{"compound": "hexagonal Mo₃InS₃", "space_group": "P6₃/m", "system": "(0001) slab, 4.4-Å-thick slab", "method": "HSE06", "computed bandgap [eV]": 0.00}
{"compound": "TaPt6Al", "space_group": "P4/mmm", "system": "neutral Al-on-Pt antisite (next to 8 Pt and 4 Ta), 32-atom cell", "method": "HSE06", "D(E) averaged from about 0.4 eV below to about 0.4 eV above EF [states/eV per atom]": 0.338}
{"compound": "orthorhombic WVO₄", "space_group": "Pbcn", "method": "MS1", "remark": "not the ground state", "net magnetic moment μ [μ_B/atom]": 0.50}
{"compound": "monoclinic iodine monochloride", "space_group": "Cm", "method": "HISS", "computed maximum bandgap in the neighbourhood of the Fermi energy [eV]": 3.326, "computed ε(lowest unoccupied) − ε(highest occupied) [eV]": 3.326}
{"compound": "rhombohedral LaFe₂Si", "space_group": "R3̄m", "system": "(112̄0) slab, 4.0-Å-thick slab", "method": "PET-OMat-S (machine-learned potential)", "E_surf [J/m^2]": 1.49}
{"compound": "Ag9Ga2Sn16", "space_group": "Cm", "system": "close pair", "method": "PET-OMAD-S (machine-learned potential)", "remark": "doubtful: it relaxed to a cell whose proportions differ from the given one's by over 8%", "E_int of the pair (< 0 for attraction) [eV]": 0.000}
{"compound": "trigonal InGa₃Al₂N₆", "space_group": "P31m", "system": "P at the N position (next to 1 Al and 3 Ga), 1-in-18 replacement", "method": "DD-r²SCANH", "computed maximum bandgap in the neighbourhood of the Fermi energy [eV]": 3.322, "computed ε(lowest unoccupied) − ε(highest occupied) [eV]": 3.322}
{"compound": "monoclinic InSe₂", "space_group": "C2/m", "system": "2D sheet, 3L", "method": "HSE03", "computed lowest direct bandgap [eV]": 1.243}
{"compound": "ilmenite-type nickel titanate", "system": "K at the Ti position, 1-in-8 replacement", "method": "RS-DDH", "remark": "not the ground state; doubtful", "computed maximum bandgap in the neighbourhood of the Fermi energy [eV]": 1.405}
{"compound": "RbZnP", "space_group": "P-6m2", "system": "(11-20) surface, 6.1 Å film", "method": "HSE06", "computed bandgap [eV]": 1.75}
{"compound": "Ta4W5Mo", "space_group": "P4/mmm", "system": "(110) surface, 6.8 Å film", "method": "r2SCAN", "D(E) averaged from about 0.2 eV below to about 0.2 eV above EF [states/eV per atom]": 0.899}
{"compound": "cubic ScHfIrCu", "space_group": "F4̄3m", "method": "r²SCAN+D3(BJ)", "D(E) averaged from about 0.2 eV below to about 0.2 eV above EF [states/eV per atom]": 0.621, "mean Fermi speed [10⁵ m/s]": 4.279}
{"compound": "PtAg", "space_group": "R-3m", "system": "(0001) surface, 9.4 Å film", "method": "TM", "D(E) averaged from about 0.2 eV below to about 0.2 eV above EF [states/eV per atom]": 0.777}
{"compound": "monoclinic ZrSn₄S₁₀", "space_group": "C2/m", "system": "2D sheet, 1 monolayer", "method": "LDA", "reciprocal of the direction-averaged inverse hole effective mass [m_e]": 0.334}
{"compound": "fluorite-type PtSn₂", "system": "Lu at the Sn position, 1-in-16 replacement", "method": "LDA", "remark": "doubtful: it includes the strain energy of another functional's geometry", "substitutional energy [eV]": -1.74}
{"compound": "tetragonal La₈PtPd₅", "space_group": "I4̄", "system": "Ni at the Pd position (site 1 of 2), 1-in-10 replacement", "method": "r2SCAN", "lattice constant a [Å]": 9.126, "c [Å]": 9.232, "average distance from the impurity site to the 4 nearest atoms [Å]": 2.818, "change in cell volume per atom [%]": -0.810}
{"compound": "rhombohedral Al₆C₃N₂", "space_group": "R3̄m", "method": "PBE0", "computed ε(lowest unoccupied) − ε(highest occupied) [eV]": 1.154}
{"compound": "α-lithium oxide", "system": "(110) slab, 8.1-Å-thick slab", "method": "vdW-DF3-opt1", "conduction band minimum below the vacuum level [eV]": 1.71}
{"compound": "tetragonal ScPt₂Zn", "space_group": "I4̄m2", "method": "SevenNet-0 (machine-learned potential)", "remark": "without LO-TO splitting", "highest optical phonon frequency at Γ [1/cm]": 178}
{"compound": "hexagonal Zr₅Sn₄", "space_group": "P6₃/mcm", "method": "EV93", "D(E) averaged from about 0.4 eV below to about 0.4 eV above EF [states/eV per atom]": 0.602}
{"compound": "B19 MoRh", "system": "(100) slab, 8.8-Å-thick slab", "method": "HSE03", "E_vac − EF [eV]": 4.56}
{"compound": "hexagonal TiCu₂", "space_group": "P6/mmm", "system": "Mg at the Ti position, 1-in-9 replacement", "method": "vdW-DF3-opt1", "substitutional energy [eV]": 1.08}
{"compound": "stannite Cu₂HgGeS₄", "space_group": "I4̄2m", "system": "Re at the Cu position, 1-in-8 replacement", "method": "r2SCAN", "lattice constant a [Å]": 5.550, "c [Å]": 10.53, "average distance from the impurity site to the 4 nearest atoms [Å]": 2.266, "change in cell volume per atom [%]": 1.871}
{"compound": "trigonal ordered HfSe₁.₂₅Te₀.₇₅", "space_group": "P3m1", "system": "S at the Se position (site 3 of 5), 1-in-15 replacement", "method": "rev-vdW-DF2", "remark": "doubtful: the average over energy may be far from the value at the Fermi level itself, and can even change the other way", "D(E) averaged from about 0.4 eV below to about 0.4 eV above EF [states/eV per atom]": 0.247}
{"compound": "tetragonal Ti₂MoRu", "space_group": "P4/mmm", "system": "neutral missing Ru atom, vs. pure elements, 32 atoms/cell", "method": "HSE06", "remark": "doubtful: it includes the strain energy of another functional's geometry", "formation energy E_f [eV]": 3.94}
{"compound": "orthorhombic Lu₃TaO₇", "space_group": "C222₁", "system": "La at the Lu position (7-fold site), 1-in-12 replacement", "method": "HSE06", "computed maximum bandgap in the neighbourhood of the Fermi energy [eV]": 5.040, "computed ε(lowest unoccupied) − ε(highest occupied) [eV]": 5.040}
{"compound": "orthorhombic LiCuAg₃Zn₄", "space_group": "Imm2", "method": "PBEsol", "formation enthalpy [eV atom⁻¹]": -0.09}
{"compound": "hexagonal Ba₂Sr₃InGa₅", "space_group": "P6̄m2", "method": "r²SCAN+SOC", "D(E) averaged from about 0.4 eV below to about 0.4 eV above EF [states/eV per atom]": 0.579}
{"compound": "monoclinic Sc₃Co₂RhPt₆", "space_group": "C2/m", "method": "HSE06", "computed bandgap [eV]": 0.00}
{"compound": "trigonal Sn₃WSe₈", "space_group": "P3̄m1", "method": "r²SCAN+rVV10", "remark": "doubtful: the cell and its end members may not have kept one structure", "enthalpy of mixing ΔH_mix from the P3̄m1 end members SnSe₂ and WSe₂ [meV per atom]": 48.77}
{"compound": "trigonal NiCuAl₄", "space_group": "P3̄m1", "method": "rev-vdW-DF2", "remark": "doubtful: it includes the strain energy of another functional's geometry", "formation enthalpy [eV atom⁻¹]": -0.21}
{"compound": "triclinic Pd₂Au₈Al", "space_group": "P1̄", "system": "neutral missing Au atom (site 4 of 4), supercell size: 33 atoms", "method": "rev-vdW-DF2", "D(E) averaged from about 0.4 eV below to about 0.4 eV above EF [states/eV per atom]": 0.377}